{"compound": "NaTlCl4", "space_group": "P4/nbm", "method": "HSE06", "computed minimum direct energy gap [eV]": 3.42}
{"compound": "Sr-Ga compound SrGa", "space_group": "No. 63", "method": "r2SCAN", "density ρ [g/cm^3]": 4.18, "formation energy ΔEcp relative to the most competing phases [meV atom⁻¹]": 24, "cohesion energy [eV/atom]": 2.79, "density of states at the Fermi level [per eV per atom]": 0.80}
{"compound": "sodium tantalum oxide (NaTaO3)", "space_group": "No. 161", "expt.": "NaTaO3 (Pnma): density 7.127 g/cm³ (single crystal)", "method": "r2SCAN", "density ρ [g/cm^3]": 7.07, "cohesion energy [eV/atom]": 6.41}
{"compound": "scandium iridium silicide (ScIrSi2)", "space_group": "No. 62", "method": "r2SCAN", "density ρ [g/cm^3]": 8.00, "formation energy ΔEcp relative to the most competing phases [meV atom⁻¹]": 6, "cohesion energy [eV/atom]": 6.06, "density of states at the Fermi level [per eV per atom]": 0.15}
{"compound": "GaSbO3", "space_group": "R3m", "method": "r2SCAN", "ε_inf": 4.68}
{"compound": "L12 LaPd3", "space_group": "Pm-3m", "method": "r2SCAN", "signed spin polarisation of the current (majority +, minority −) [%]": 0.0}
{"compound": "ZnSrPH", "space_group": "No. 129", "method": "HSE06", "magnetization M [μB per atom]": 0.00}
{"compound": "hexagonal perovskite NiBaO3", "method": "r²SCAN+U", "E_f [eV/atom]": -1.88}
{"compound": "Na3PO2S2", "space_group": "Pca21", "method": "r²SCAN+rVV10", "computed bandgap [eV]": 4.06}
{"compound": "rubidium barium sulfide (Rb2BaS2)", "space_group": "No. 164", "method": "r2SCAN", "computed bandgap [eV]": 2.78}
{"compound": "cesium potassium phosphide (CsK2P)", "space_group": "No. 225", "method": "HSE06", "computed bandgap [eV]": 2.08}
{"compound": "CaCl2F8", "space_group": "No. 124", "method": "PBE0", "computed minimum direct energy gap [eV]": 6.49, "density ρ [g/cm^3]": 2.41}